DFT results

a slab model of the orthorhombic Pca21 Hf₀.₅Zr₀.₅O₂ (010) surface (free-standing, 6 cation layers) (polar axis c, Hf and Zr in alternate planes, 2×1 cell, bare, doped with 1 Ti for Hf per 53 Å² cell, dopants in the middle layers) was studied in r²SCAN+rVV10 (remark: not checked against measurements), where its solution energy relative to rutile TiO₂ and monoclinic HfO₂ equals 0.029 eV per Ti and its magnitude of the doping-induced change in the vacuum-level step equals 0.20 eV.
Within LDA on r²SCAN+rVV10 geometries, a freestanding ZrO₂ membrane with (101) faces and 6 cation layers, derived from the tetragonal P42/nmc polymorph (indexed on a 3.6 × 3.6 × 5.2 Å cell, with 2 H2O taken up on each face, doped with 1 Ti for Zr per 45 Å² cell, dopants in the second cation layer) (remark: not checked against measurements) is found to have a solution energy relative to rutile TiO₂ and monoclinic ZrO₂ of -0.262 eV per Ti.